Calculated properties

Q: What does rev-vdW-DF2 give for the surface reaction N<sub>2</sub>H<sub>4</sub>* → NH<sub>2</sub>NH* + H* over Ru(0001) at a chd coverage of 1.9 per nm² (1.59 nm² cell, chd: 1,3-cyclohexadiene)?
A: The d<sub>TS</sub>(N-H), breaking bond is 1.51 Å, the abs(ν<sub>imag</sub>) at the TS, rigid slab is 1149 1/cm, the net QTAIM charge on the adsorbate in the transition state is -0.22 e and the zero-point energy correction to the forward activation energy is -0.27 eV.

Q: What does rev-vdW-DF2 give for the bond-breaking step that turns adsorbed NH<sub>3</sub> into adsorbed NH<sub>2</sub> plus hydrogen adatom on Al/Ru-terminated RuAl(110)?
A: The d<sub>TS</sub>(N-H), breaking bond is 1.41 Å, the abs(ν<sub>imag</sub>) at the TS, rigid slab is 1116 1/cm, the net QTAIM charge on the adsorbate in the transition state is -0.35 e and the zero-point energy correction to the forward activation energy is -0.18 eV.